Computed values

ωB97X-D3(BJ) predicts that the gas-phase ligand exchange NiH(tmeda)Cl + AlH3 → NiH2(tmeda) + AlH2Cl (tmeda: tetramethylethylenediamine) has a length of the newly formed Ni–H bond in the first product of 1.46 angstrom, a Mayer bond order of the first product's new nickel–hydrogen bond of 0.97, a charge on Ni in the first product from Hirshfeld population analysis of -0.15 e, a new Al–Cl bond length in the second product of 2.10 angstrom, a Mayer bond order between the newly bonded Al and Cl atoms in the second product of 1.18 and a Hirshfeld charge on Al in the second product of 0.52 e.